Calculated properties

With GGA-PBE, we obtain for AuCuSn2 in #164 (-3% uniaxial strain along [1-100]) a mean transverse strain of 1.211 %.
Calculations on NaHgB2C2 in #164 with r²SCAN+rVV10 yield a theoretical band gap of 0.00 eV.
Calculations on Ba2TiPbO6 in #225 with GGA-PBEsol (remark: without LO-TO splitting) yield a top optical phonon of 731 cm-1.
Calculations on an ultrathin sheet of HfS2 with GGA-PBEsol yield a mean in-plane Young's modulus of the sheet of 80.86 N/m.